Computed values

BH₂ on Cl-precovered Ir(111) (7.8 Cl/nm²), cell cross-section 1.03 nm^2
functional: r2SCAN+rVV10//rev-vdW-DF2
remark: the same calculation in rev-vdW-DF2 missed its lab check on clean surfaces; the layer rearranges into a higher form than its reference, and a lower one may exist; an adsorbed state may be short-lived; the search may have missed a lower arrangement of the layer
formation energy (reference species: BH₃(g), H₂(g)): -1.73 eV
weakening of adsorption relative to the clean surface (positive if weaker): 0.89 eV

the product complex of the gas-phase protolysis Mo((CH3)3CN)2(N(CH3)2)2 + N2H4 → Mo((CH3)3CN)2(N(CH3)2)(NH2NH) + HN(CH3)2, singlet
functional: PBE0-D3(BJ)//ωB97X-D3(BJ)
remark: not checked against measurements
H(298 K) − ΣH(free reactants, 298 K): -25.0 kJ/mol

WSi2, step along [001] on the (110) surface, C11b structure, unreconstructed, one layer high
functional: r2SCAN+rVV10 on rescaled PBEsol geometries
remark: not checked against measurements; fitted to a few narrow terraces
step-step interaction coefficient A (energy per unit length A/w², terrace width w): 848 meV Å

Ge(100)-(2×1) with H-Ge-Ge-H surface dimers, reaction Ge-H* + AlCl3 → Ge-AlCl2* + HCl (ligand exchange on a hydrogen-ended surface), periodic surface cell, 1.28 nm²
functional: r2SCAN+rVV10
remark: other bonds change too
formed Al-Ge bond length in the final state (FS): 2.42 Å